Formula  Symmetry  Case  Method  Remark  Result
zinc-blende ZnTe  -  F on the Te site, charge state +1, F relaxed off-center  HSE06  -  on-site force constant of F (softest direction) 1.4 eV/Å²; on-site force constant of F (intermediate direction) 2.8 eV/Å²; on-site force constant of F (stiffest direction) 7.5 eV/Å²
an extra C atom in amorphous W2C  -  mean over cells, without zero-point energy  PBEsol on rescaled r²SCAN geometries  not checked against measurements; an unconverged hop may be higher; exchange with the host's own atoms wasn't searched, and may be easier; for H in metallic glasses such barriers are mostly above the measured ones; a learned potential made the glass  activation energy of permeation (per atom, from diamond) 2.31 eV; activation energy of diffusion 2.49 eV
α-quartz SiO2(10-10) with 7.6 vicinal silanols per nm²  -  recoil ejection of Si(OH) from the surface, kick along the outward normal to the group Si(OH) as a whole, which has 3 Si-O bonds to the surface and whose Si lies 1.35 Å below the highest atom, 1.31 nm² cell at 0 K  r²SCAN  -  mean length of its Si-O bonds to the surface (before the kick) 1.62 Å; Si-O bond length within the group (before the kick) 1.62 Å; O-H bond length within the group (before the kick) 0.98 Å; total Bader charge of the group (before the kick) 2.42 e; Bader charge of the kicked Si (before the kick) 3.22 e; mean Bader charge of the O bonded to it (before the kick) -1.62 e
pristine (1-102) face of the α polymorph of Al2O3  -  ordered monolayer of the carboxylic acid C7H6O2 (R-COOH → RCOO* + H*, R = phenyl, H* on a surface anion), molecular coverage 4.11 nm⁻², 2 per periodic cell  BEEF-vdW on rev-vdW-DF2 geometries  not checked against measurements  reaction energy per molecule (from the uncoated surface and the gas, negative if favourable) -2.89 eV
reaction AlH3(N(CH3)3)* → AlH2(N(CH3)3)* + H* on Al/Cu-terminated θ-CuAl2(101)  -  -  harmonic transition-state theory on r²SCAN+rVV10//rev-vdW-DF2  the same calculation in rev-vdW-DF2 missed its lab check on barriers; a bond is so stretched that an adsorbate may be little more than its pieces; the path may not begin at the reactant's pose; it probably has a faster way to split  log10 of the forward rate constant in s⁻¹ (200 °C) 11.8; log10 of the forward rate constant in s⁻¹ (300 °C) 12.0; log10 of the forward rate constant in s⁻¹ (400 °C) 12.1
the reaction Hf(NH3)Br4* → HfBr4* + NH3* on Hf/N-terminated HfN(100)  -  -  harmonic transition-state theory on rev-vdW-DF2  this method missed its lab check on barriers; a stray imaginary mode, so a lower structure may lie near; no saddle was found on the path  log10 of the forward rate constant in s⁻¹ (200 °C) 5.8; log10 of the forward rate constant in s⁻¹ (300 °C) 7.8; log10 of the forward rate constant in s⁻¹ (400 °C) 9.2; log10 of the backward rate constant in s⁻¹ (300 °C, per site at unit coverages) 7.7
wurtzite gallium nitride  -  Cd-Mg pair (Cd_Ga–Mg_Ga), most stable configuration of each charge state  r²SCAN  not checked against measurements  relaxation volume (charge 0) 11.0 Å³; slope of the formation energy with tensile biaxial strain in the (001) plane (charge 0) -250 meV/%; slope of the formation energy with tensile strain under uniaxial stress along [100] (charge 0, minimum over orientations) -117 meV/%; slope of the formation energy with tensile strain under uniaxial stress along [100] (charge 0, maximum over orientations) -68 meV/%
In-Zn-O in the amorphous phase (In:Zn at. ratio 1:3)  -  Zn atom (bonded to 4 O; 3.55 Å from the defect) at an O vacancy (charge 0; the missing O was bonded to 4 Zn; nearest metals Zn at 1.6 Å, Zn at 1.8 Å, Zn at 1.9 Å, Zn at 2.1 Å and Zn at 3.5 Å)  r²SCAN  not checked against measurements; a learned potential made the glass; with the core hole its sign may differ  initial-state Zn 1s binding-energy shift (relative to its element's mean in the defect-free film) 0.15 eV; initial-state Zn 1s binding-energy shift (relative to the same atom without the defect) 0.28 eV
amorphous Ga-Zn oxide (Ga:Zn = 5:1)  -  O atom (bonded to 3 Ga; 2.82 Å from the defect) at an O vacancy (charge 0; the missing O was bonded to 2 Ga and 1 Zn; nearest metals Ga at 1.4 Å, Ga at 1.6 Å, Zn at 2.3 Å, Ga at 2.8 Å and Ga at 3.2 Å)  LAK on r²SCAN geometries  such values missed their lab check; a learned potential made the glass  quadrupole coupling C_Q of ¹⁷O 4.89 MHz
a single Mn adatom on Ta(110) under 1.5% of biaxial tension  -  -  PBEsol  not checked against measurements  hopping diffusion barrier in the easiest direction 0.428 eV
(111) surface of TiN with a full NH overlayer where the next nitrogen layer would lie  -  Hf atom (bonded to 4 Br, and to 3 N of the surface) of intact adsorbed HfBr4, 1.08 nm⁻² coverage  PBEsol ΔSCF on r²SCAN+rVV10 geometries  not checked against measurements; an idealized termination; less sure for a transition metal in a compound  core-level Hf 4f7/2 binding-energy shift (relative to Hf bonded to 4 Br in gaseous HfBr4, after adding the adsorbate-free surface's work function) -4.68 eV
free pair of neutral aluminum and osmium atoms  -  lowest-energy state found, zero impact parameter, as a function of c.m. collision energy  scalar-relativistic CCSD(T)  not checked against measurements; lacks spin-orbit coupling, which matters here; a point of its curve is missing  distance of closest approach (at 1 eV) 1.786 Å; distance of closest approach (at 3 eV) 1.698 Å; distance of closest approach (at 10 eV) 1.529 Å
alpha-quartz GeO2  P3121  Ti on Ge's site, charge +1, spin 1/2, about C1 symmetry, nucleus: Ge with 4 O at 1.73 to 1.75 Å, 3.64 Å from the atom with the most spin  r²SCAN on HSE06 geometries  a lower, rearranged state exists; the isotropic part lacks core polarization  isotropic ⁷³Ge hyperfine coupling a 1.54 MHz; axial ⁷³Ge hyperfine coupling b (A∥ = a + 2b) -0.06 MHz
monoclinic hafnium oxide  P2_1/c  Y-Zr pair (Y_Hf–Zr_Hf), charge +1, spin 1, about C1 symmetry, nucleus: O with 3 Hf at 2.08 to 2.36 Å and 1 O at 2.27 Å, 2.67 Å from the atom with the most spin  r²SCAN on HSE06 geometries  in a test radical the isotropic part was over 25% off the all-electron value  isotropic ¹⁷O hyperfine coupling a -43.5 MHz; axial ¹⁷O hyperfine coupling b (A∥ = a + 2b) -30.3 MHz
monoclinic IGZO  P2/m  Li-W pair (Li_Zn–W_In), Ga and Zn ordered in rows, charge 0, spin 1, on the In site with 6 O at a mean 2.19 Å, about C1 symmetry  DD-PBE0 on HSE06 geometries  sensitive to the k-mesh  net spin on all the Ga atoms 0.01 electrons; net spin on all the In atoms 0.07 electrons; net spin on all the Li atoms 0.00 electrons; net spin on all the O atoms 0.38 electrons; net spin on all the W atoms 1.53 electrons; net spin on all the Zn atoms 0.01 electrons
amorphous indium gallium zinc oxide with an atomic ratio of In:Ga:Zn = 1:2:1  -  O atom (bonded to 2 In and 1 Ga; 3.56 Å from the defect) at interstitial H (charge +1; as a hydroxyl; nearest metals Ga at 2.4 Å, Ga at 2.4 Å, Zn at 2.6 Å, Zn at 2.7 Å and In at 2.8 Å)  LAK on r²SCAN geometries  such values missed their lab check; a learned potential made the glass  quadrupole coupling C_Q of ¹⁷O 4.53 MHz
diamond-cubic Ge  Fd-3m  Cd on Ge's site, in its lowest form at each charge  DD-r²SCAN  -  relaxation volume (charge -2, Fermi level at the valence band top) 12.5 Å³; relaxation volume (charge -2, Fermi level at the conduction band bottom) -2.9 Å³; slope of the formation energy with tensile biaxial strain in the (001) plane (charge -2, Fermi level at the valence band top) -75 meV/%; slope of the formation energy with tensile strain under uniaxial stress along [110] (charge -2, Fermi level at the valence band top) -37 meV/%
4H-SiC(000-1), with one H on each top C atom, after adsorbing 24.4 O per nm²  -  reaction H2O(g) → O(surface) + H2(g), 0.98 nm² cell  r²SCAN+rVV10  this method missed its lab check on metals; a rebuilt layer, which a real surface needn't reach; on the hexagonally stacked one of this polytype's two terraces  mean reaction energy (from zero up to this coverage) -0.66 eV
Ge+Sn co-substituted ZrO2 with the tetragonal P42/nmc structure (cation-site fractions: 6.25% Ge, 6.25% Sn)  -  0 GPa, Zr28Ge2Sn2O64 quasirandom supercell, single configuration  r²SCAN  the same calculation in r2SCAN+rVV10 missed its lab check; the cell is held, and may deform if free; functionals disagree widely  mean static permittivity (at fixed strain) 49.9; lowest principal static permittivity (at fixed strain) 17.7; middle principal static permittivity (at fixed strain) 65.1; highest principal static permittivity (at fixed strain) 66.9
Ga-Zn-O in the amorphous phase (Ga:Zn at. ratio 1:1)  -  O atom (bonded to 3 Ga and 1 Zn; 3.44 Å from the defect) at an O vacancy (charge 0; the missing O was bonded to 1 Ga and 3 Zn; nearest metals Zn at 1.5 Å, Zn at 1.6 Å, Zn at 1.9 Å, Ga at 1.9 Å and Zn at 3.7 Å)  r²SCAN  such values missed their lab check; a learned potential made the glass  quadrupole coupling C_Q of ¹⁷O -2.99 MHz; field-gradient asymmetry η 0.60
amorphous In-Ga-Zn oxide (In:Ga:Zn = 2:3:1)  -  O atom (bonded to 1 In, 1 Ga and 1 Zn; 3.12 Å from the defect) at an O vacancy (charge +2; the missing O was bonded to 1 In, 1 Ga and 1 Zn; nearest metals Zn at 2.3 Å, In at 2.4 Å, Ga at 2.6 Å, In at 3.0 Å and In at 3.2 Å)  HSE06 on r²SCAN geometries  such values missed their lab check; a learned potential made the glass; includes a lasting rearrangement of the glass  quadrupole coupling C_Q of ¹⁷O 3.47 MHz
gaseous Mo(vinyl)F5  -  name: pentafluoro(vinyl)molybdenum  binary-encounter-Bethe (BEB) theory on G0W0 levels//ωB97X-D3(BJ)  not checked against measurements  peak total electron-impact ionization cross section 14.8 Å²; electron energy at the peak of the ionization cross section 102 eV
amorphous In-Ga-Zn oxide (In:Ga:Zn = 5:1:6)  -  O atom (neighbours Zn at 1.95 Å (which has 4 O), Zn at 1.97 Å (4 O), Zn at 1.97 Å (4 O), Zn at 2.13 Å (4 O); 2.77 Å from the defect) at interstitial H (charge -1; as H on metal; nearest metals Zn at 1.7 Å, Zn at 1.8 Å, Zn at 2.9 Å, Zn at 2.9 Å and In at 3.1 Å)  HSE06 on r²SCAN geometries  such values missed their lab check; a learned potential made the glass; usually not the lowest form at this charge; the sign means little, as η is near 1  quadrupole coupling C_Q of ¹⁷O -2.77 MHz; field-gradient asymmetry η 0.95
outward diffusion of C at the Si/Ti-terminated Ti5Si3(0001) surface  -  2.1 C atoms/nm², from its most stable site 2.15 to 4.3 Å deep to that up to 2.15 Å deep  BEEF-vdW on rescaled rev-vdW-DF2 geometries  not checked against measurements  overall barrier (without zero-point energy) 3.37 eV
isolated W atom dissolved in borosilicate glass (B/Si = 4/15)  -  0 charge state, average over supercells  HSE06 on r²SCAN geometries  not checked against measurements; the glass is a bond-switching model; a saddle is unconfirmed  barrier to migrate 10 Å from its lowest site 3.71 eV
m-zirconia  -  N-Sr pair (N_O–Sr_Zr), charge +2, spin 1/2, on the O site with 3 Zr at a mean 2.09 Å, about C1 symmetry, nucleus: O with 1 N at 1.36 Å and 3 Zr at 2.26 to 2.42 Å, 1.36 Å from the atom with the most spin  DD-PBE0 on HSE06 geometries  -  isotropic ¹⁷O hyperfine coupling a -12.4 MHz; axial ¹⁷O hyperfine coupling b (A∥ = a + 2b) -22.2 MHz; quadrupole coupling eQVzz/h of ¹⁷O -12.2 MHz; net spin on the atom (in its Voronoi cell) 0.116 electrons
elementary step Al(N(CH3)2)3* + CoCl2* → Al(N(CH3)2)3Cl* + CoCl* on CoAl(110) with mixed Al/Co termination  -  -  harmonic transition-state theory on RPBE//rev-vdW-DF2  the program warned about an electronic state; the barrier may be far too high, as the path may not begin at the reactant's lowest pose  log10 of the forward rate constant in s⁻¹ (200 °C, per site at unit coverages) 4.3; log10 of the forward rate constant in s⁻¹ (300 °C, per site at unit coverages) 5.7; log10 of the forward rate constant in s⁻¹ (400 °C, per site at unit coverages) 6.7; log10 of the backward rate constant in s⁻¹ (300 °C, per site at unit coverages) 8.6
bare rutile SnO2(110)  -  ordered monolayer of the phosphonic acid C11H25O3P (R-PO(OH)2 → RPO3H* + H*, R = undecyl, H* on a surface anion), 4.66 molecules per nm², 2 per cell  BEEF-vdW on rev-vdW-DF2 geometries  this kind of calculation missed its lab check; sensitive to the slab's thickness; such changes were mostly too negative; not every molecule is bonded to the surface; a proton has passed between the heads, so the equation gives their average form  change in work function on coating (the step in the vacuum level, with no band bending) -1.38 eV
cluster of 5 Au atoms on W(110) precovered with 0.5 ML of O at threefold sites in a (2×1) pattern  -  lowest-energy 3D or upright configuration  r²SCAN+rVV10  -  shortest Au-Au distance within the cluster 2.64 Å; shortest distance to a surface W atom 2.72 Å; net Bader charge on the cluster -1.10 e; net Hirshfeld spin moment on the cluster 0.0 μB; adhesion energy against the free cluster frozen in this shape (positive if bound) 8.07 eV
gas-phase ion-pair formation e⁻ + V(NMe2)2 → V(NMe2)⁻ + NMe2⁺ (rearranged) + e⁻  -  -  CCSD(T)//ωB97X-D3(BJ)  not checked against measurements  thermochemical threshold energy at 0 K 8.50 eV
bond scission of adsorbed CCO that gives C2* and O* on iridium (100)  -  -  rev-vdW-DF2  this method missed its lab check  activation barrier from the adsorbed reactant 2.50 eV
Ga-Zn-O in the amorphous phase (Ga:Zn at. ratio 1:5)  -  O atom (bonded to 4 Zn; to 5 Zn without the defect; 1.98 Å from the defect) at an O vacancy (charge +2; the missing O was bonded to 4 Zn; nearest metals Zn at 2.0 Å, Zn at 2.2 Å, Zn at 2.6 Å, Zn at 2.9 Å and Zn at 3.3 Å)  LAK on r²SCAN geometries  such values missed their lab check; a learned potential made the glass  quadrupole coupling C_Q of ¹⁷O 2.07 MHz